Computed values

crystal, space group, case, theory, volume [Å³/atom]
orthorhombic Y2HfTi3Ir4, "C222, #21", -1.6% strain applied along the [100] axis, r2SCAN+SOC, 19.7
triclinic LaPtO4, "P-1, #2", -, HSE06, 14.5